Relaxed structures from a DFT study of Mo(CH3C(CH2)(CH3)N)((CH3)3CN)(N(CH3)2)2 adsorbed on Si-terminated Mo5Si3(110)

They can include metastable forms and reference structures, such as a clean host or a free molecule. Learned potentials proposed many of the starting structures, and made any amorphous part.

A slab (C12H29Mo51N4Si40), relaxed in rev-vdW-DF2 with the first 35 atoms held:
136
Lattice="14.0363 0 0 -6.6495 11.9353 0 0 0 25" pbc="T T F"
Si 1.071 0.597 6
Si 3.213 1.79 6
Si 5.356 2.984 6
Si 7.498 4.177 6
Si 9.64 5.371 6
Si -2.254 6.564 6
Si -0.111 7.758 6
Si 2.031 8.951 6
Si 4.173 10.145 6
Si 6.316 11.339 6
Mo 5.286 0.589 7.01
Mo 10.893 0.604 7.01
Mo 1.141 2.991 7.01
Mo 9.571 2.977 7.01
Mo -0.181 5.364 7.01
Mo 5.425 5.378 7.01
Mo -4.326 7.765 7.01
Mo 4.104 7.751 7.01
Mo -5.648 10.138 7.01
Mo -0.042 10.152 7.01
Si 8.089 0.597 7.129
Si -1.662 2.984 7.129
Si 2.622 5.371 7.129
Si 6.907 7.758 7.129
Si -2.845 10.145 7.129
Mo 2.634 0.311 8.058
Mo -0.491 0.882 8.058
Mo 6.918 2.699 8.058
Mo 3.793 3.269 8.058
Mo -2.833 5.086 8.058
Mo 8.078 5.656 8.058
Mo 1.451 7.473 8.058
Mo -1.674 8.043 8.058
Mo 5.736 9.86 8.058
Mo 2.611 10.43 8.058
Mo 7.035 0.017 9.414
Mo 9.148 1.173 9.425
Si 4.819 1.407 9.383
Si 1.585 2.166 9.377
Mo 11.317 2.403 9.428
Mo -0.61 3.567 9.426
Si 9.1 3.772 9.382
Si 5.866 4.556 9.379
Mo 1.576 4.773 9.427
Mo 3.671 5.967 9.424
Si -0.623 6.165 9.378
Si -3.879 6.961 9.373
Mo 5.86 7.167 9.426
Mo 7.959 8.345 9.418
Si 3.675 8.569 9.377
Si 0.409 9.352 9.377
Mo -3.904 9.561 9.417
Mo -1.792 10.735 9.422
Si 7.912 10.966 9.379
Si 4.723 11.732 9.393
Mo 2.639 0.26 10.741
Mo -2.82 5.062 10.727
Mo 8.071 5.682 10.735
Mo 1.461 7.448 10.728
Mo -1.685 8.068 10.724
Mo 2.585 10.449 10.72
Mo 13.515 0.924 10.83
Mo 6.938 2.675 10.766
Mo 3.794 3.325 10.786
Mo 5.751 9.823 10.789
Mo 5.352 0.565 11.701
Mo 10.837 0.619 11.726
Mo 9.591 2.973 11.73
Mo 1.134 3.05 11.686
Mo -0.173 5.359 11.733
Mo 5.442 5.431 11.707
Mo 4.099 7.743 11.725
Mo -4.324 7.765 11.724
Mo -5.614 10.092 11.676
Mo -0.052 10.161 11.729
Si 8.094 0.6 11.839
Si -1.659 2.988 11.834
Si 2.632 5.383 11.83
Si 6.923 7.765 11.837
Si -2.835 10.149 11.816
Si 3.269 1.722 12.658
Si 1.104 0.58 12.803
Si 5.34 3.021 12.835
Si 7.498 4.216 12.755
Si 9.649 5.369 12.765
Si -2.25 6.564 12.751
Si -0.118 7.761 12.758
Si 2.017 8.941 12.756
Si 4.09 10.18 12.75
Si 6.282 11.304 12.825
H 12.741 1.945 14.474
H -2.943 10.035 14.54
N 1.152 0.808 14.566
H 3.919 4.952 14.625
N 4.912 3.068 14.693
C 6.643 11.131 14.718
H 1.396 4.142 14.82
H 7.266 10.225 14.828
H 5.647 5.045 15.042
H -0.706 11.09 15.021
H 6.251 1.463 15.066
Mo 2.875 1.67 15.132
C 4.724 4.454 15.183
H 5.689 10.944 15.238
C -0.034 0.395 15.381
H 6.935 3.089 15.379
C 13.034 1.588 15.472
C 6.028 2.46 15.462
C -3.141 9.942 15.618
H -4.228 9.987 15.767
C 1.551 4.2 15.911
H -2.781 8.955 15.946
N 3.749 0.41 15.954
H 12.12 1.297 16.013
H -0.528 2.42 16.01
H 2.103 5.133 16.131
C -0.902 10.949 16.096
H 4.48 4.435 16.256
N 2.264 3.031 16.407
H 0.556 4.276 16.388
H -0.543 9.947 16.375
C -2.408 11.048 16.391
H 5.751 2.379 16.525
H -0.332 11.694 16.669
H -5.604 11.055 16.787
C -6.271 11.926 16.801
H 0.891 0.818 17.313
H 6.869 11.663 17.383
C 2.488 3.066 17.838
C -2.658 10.928 17.904
H 3.058 3.971 18.126
H -3.73 10.996 18.133
H 3.043 2.178 18.164
H -2.284 9.959 18.266
H 1.524 3.104 18.381
H -2.131 11.728 18.446

A slab (C12H29Mo51N4Si40), relaxed in rev-vdW-DF2 with the first 35 atoms held:
136
Lattice="14.0363 0 0 -6.6495 11.9353 0 0 0 25" pbc="T T F"
Si 1.071 0.597 6
Si 3.213 1.79 6
Si 5.356 2.984 6
Si 7.498 4.177 6
Si 9.64 5.371 6
Si -2.254 6.564 6
Si -0.111 7.758 6
Si 2.031 8.951 6
Si 4.173 10.145 6
Si 6.316 11.339 6
Mo 5.286 0.589 7.01
Mo 10.893 0.604 7.01
Mo 1.141 2.991 7.01
Mo 9.571 2.977 7.01
Mo -0.181 5.364 7.01
Mo 5.425 5.378 7.01
Mo -4.326 7.765 7.01
Mo 4.104 7.751 7.01
Mo -5.648 10.138 7.01
Mo -0.042 10.152 7.01
Si 8.089 0.597 7.129
Si -1.662 2.984 7.129
Si 2.622 5.371 7.129
Si 6.907 7.758 7.129
Si -2.845 10.145 7.129
Mo 2.634 0.311 8.058
Mo -0.491 0.882 8.058
Mo 6.918 2.699 8.058
Mo 3.793 3.269 8.058
Mo -2.833 5.086 8.058
Mo 8.078 5.656 8.058
Mo 1.451 7.473 8.058
Mo -1.674 8.043 8.058
Mo 5.736 9.86 8.058
Mo 2.611 10.43 8.058
Mo 7.047 0.007 9.42
Mo 9.152 1.18 9.42
Si 4.841 1.393 9.368
Si 1.599 2.199 9.367
Mo 11.325 2.398 9.399
Mo -0.604 3.584 9.43
Si 9.13 3.781 9.372
Si 5.863 4.574 9.374
Mo 3.671 5.977 9.447
Si -0.614 6.167 9.417
Si -3.878 6.967 9.369
Mo 5.848 7.178 9.409
Mo 7.951 8.344 9.418
Si 3.648 8.553 9.427
Si 0.436 9.334 9.392
Mo -3.905 9.564 9.42
Mo -1.782 10.725 9.413
Si 7.917 10.934 9.377
Si 4.704 11.708 9.387
Mo 1.561 4.79 9.467
Mo 2.661 0.275 10.694
Mo -0.455 0.925 10.724
Mo 6.942 2.671 10.712
Mo 3.772 3.266 10.732
Mo -2.82 5.088 10.723
Mo 8.052 5.674 10.719
Mo -1.699 8.068 10.715
Mo 1.42 7.459 10.828
Mo 5.742 9.809 10.82
Mo 2.62 10.46 10.787
Mo 5.323 0.569 11.705
Mo 10.927 0.743 11.679
Mo 9.561 3.013 11.733
Mo 5.405 5.379 11.719
Mo 9.656 7.775 11.709
Mo 8.397 10.103 11.709
Mo -0.05 10.218 11.72
Si 8.127 0.624 11.833
Mo 1.151 2.887 11.795
Si 12.356 3.009 11.765
Si 2.589 5.337 11.81
Mo 4.088 7.679 11.829
Si 6.872 7.726 11.808
Si -2.841 10.136 11.822
Mo -0.2 5.325 11.973
Si 5.369 2.963 12.724
Si -2.333 6.588 12.69
Si 6.345 11.443 12.722
Si 1.166 0.483 12.772
Si 3.271 1.693 12.761
Si 7.475 4.178 12.754
Si 9.608 5.389 12.762
Si -0.276 7.907 12.835
Si 1.988 9.013 12.771
Si 4.174 10.424 12.781
H 1.641 3.416 13.706
H -0.084 2.704 13.928
N 3.066 8.082 13.908
Mo 1.625 6.482 13.969
N 0.081 4.82 14.091
H 5.886 8.573 14.117
C 0.639 3.491 14.226
H 4.484 5.593 14.441
N 0.12 7.68 14.533
H -1.882 4.165 14.613
H -2.313 8.981 14.646
C 3.902 10.24 14.658
H -0.408 10.431 14.812
H 2.943 10.733 14.899
C -1.091 4.845 14.984
C 5.35 8.281 15.03
C 3.887 8.751 15.002
H -1.496 5.857 15.052
H 5.452 7.2 15.152
H 4.693 10.78 15.201
H 0.94 3.22 15.255
H 4.182 4.076 15.318
C 4.022 5.174 15.344
N 2.599 5.463 15.387
H -2.459 7.492 15.62
C -1.996 8.488 15.578
H 1.102 9.997 15.627
C -0.461 8.432 15.687
C 0.012 9.901 15.681
H 5.855 8.771 15.877
H -0.813 4.501 15.998
H 4.548 5.561 16.239
C 3.312 8.523 16.402
H -2.394 9.078 16.419
H 2.282 8.876 16.48
C 2.048 4.904 16.61
H -0.336 10.405 16.596
H 2.316 3.836 16.731
H 0.962 5.02 16.655
H 3.343 7.462 16.681
C -0.101 7.721 16.999
H -0.62 6.754 17.062
H 0.975 7.538 17.089
H 3.914 9.089 17.129
H 2.476 5.435 17.485
H -0.422 8.333 17.855
